bare Nb(110) following iodine adsorption, 6.5 × 10¹⁴ cm⁻² I added, lateral cell area of 0.92 nm²
functional: r²SCAN+rVV10
Q$_{Bader}$ (mean, before modification) of surface Nb that ends up bonded to 1 added I: -0.10 e
final-state mean Bader charge of surface niobium bonded to 1 added I: 0.17 e
⟨d(Nb–Nb)⟩ of the intact back bonds before modification for surface Nb bonded to 1 of the added I atoms: 2.827 Å
⟨d(Nb–Nb)⟩ of the intact back bonds after modification for surface Nb bonded to 1 of the added I atoms: 2.828 Å

EtSH adsorbed on fluorinated wurtzite ZnO(0001), with 5.6 bridging F per nm², coverage 0.92 × 10¹⁴ cm⁻², molecular state
functional: ωB97M-V//r²SCAN+rVV10
remark: not checked against measurements; the slab has an unscreened polarization field; a bond of the surface opens
adsorption energy, defined as E(adsorbate/surface) − E(surface) − E(free adsorbate): -1.09 eV

Pd$_{2}$Si [P$\bar{6}$2m, no. 189], K at the Pd position ($\mathrm{K_{Pd}}$), lowest-energy inequivalent site
functional: optB86b-vdW on r²SCAN geometries
remark: not checked against measurements
K impurity formation energy, referenced to bulk K and bulk Pd: 2.57 eV

HfF$_{4}$ in its bulk form [C2/c], etch reaction HfF4(s) + 2 N2H4(g) → HfF4(N2H4)2(g)
functional: HSE06-D3(BJ)//r²SCAN+rVV10
remark: only r2SCAN+rVV10 has a lab check's verdict
ΔE$_{overall}$ per atom removed: 0.23 eV

aqueous reaction of HF with Si(NH$_{2}$)$_{2}$(OH)–NHSiH$_{3}$ (a molecular model of silicon nitride) to cleave the Si–N linkage, 4 added explicit waters, c(etchant) = 1 mol/L, associative path instead of the lowest path located
functional: r²SCAN-D4/SMD//B3LYP-D4
remark: this method missed its lab check; ωB97M-V's Si-N barriers are far below those from measured etch rates
Gibbs free energy of activation ΔG‡ at 25 °C for the greatest climb from the reactants or any previously reached minimum: 48.1 kJ mol⁻¹

zinc-blende GaP [F-43m], Se migration by the vacancy mechanism, path: the lowest for long-range travel, on P's site, paired with a vacancy of P, charge -2
functional: HSE06
remark: not checked against measurements
migration barrier E$_{m}$: 3.06 eV

a-HfO$_{2}$/a-SiO$_{2}$ interface with a nearby oxygen vacancy, 0.8 Å deep in a-SiO$_{2}$, measured from interface 1
functional: HSE06
remark: one site in one model; one charge is only metastable; a lower state of another sort isn't counted; this method missed its lab check
E(0/-2) − E$_{V}$, with E$_{V}$ of amorphous HfO$_{2}$: 5.71 eV

reaction H2O2* → 2 OH* on Ir(111) precovered with 1.9 (MeCp) per nm², simulation cell of 1.61 nm² in the surface plane
functional: optB88-vdW//rev-vdW-DF2
remark: the same calculation in rev-vdW-DF2 missed its lab check on clean surfaces' barriers; no saddle was found on the path; the clean surface's cell may differ in width
E$_{max}$(covered) − E$_{max}$(clean) along the proposed path, each referenced to the gas: -0.13 eV

HfZrO4 [Pc], Al on Zr's site next to Ta on Hf's site, polar orthorhombic phase, Hf and Zr in alternate (001) planes, charge -1, spin 1/2, about C1 symmetry, nucleus: Zr with 7 O at 2.05 to 2.31 Å, 3.43 Å from the atom with the most spin
functional: DD-PBE0 on HSE06 geometries
remark: hardly checked against measurements for such a metal; the isotropic part lacks core polarization
axial hyperfine parameter b of ⁹¹Zr (defined by A∥ = a + 2b): 0.31 MHz

BN [F-43m], He migration by the interstitial mechanism, path: the lowest for long-range travel, charge 0
functional: HSE06
remark: not checked against measurements
minimum eigenvalue of ΔP$_{ij}$ = P$_{ij}$(saddle) − ⟨P$_{ij}$(ground state)⟩, averaged over orientations, P being the elastic dipole tensor (positive for expansion): -10.4 eV
second-largest eigenvalue of the migration dipole tensor P$_{sad}$ − ⟨P$_{gs}$⟩, ground state averaged over its orientations, positive sign for dilation: 10.9 eV
largest principal value of the saddle-point elastic dipole tensor relative to the orientationally averaged ground-state dipole tensor (positive for lattice expansion): 10.9 eV

Ce_Sr-doped cubic SrTiO$_{3}$ (Pm-3m) at 6.25% Sr-site occupancy (1.0×10^21 cm^-3), regularly spaced neutral dopants, constrained to the pristine r2SCAN cell, no SO coupling
functional: TASK on r²SCAN geometries
remark: not checked against measurements; forms that distort the whole host were lower
electron Fermi energy (E$_{F}$ − E$_{c}$) with the donors replaced by host atoms and their electrons compensated by jellium: 0.140 eV

CH$_{3}$N(CH$_{3}$)CHCH$_{2}$* dissociation to N(CH$_{3}$)$_{2}$* + CH$_{2}$CH* on NiAl(100)-Al
functional: optB88-vdW//rev-vdW-DF2
remark: not checked against measurements
energy of reaction with all species adsorbed separately: -0.46 eV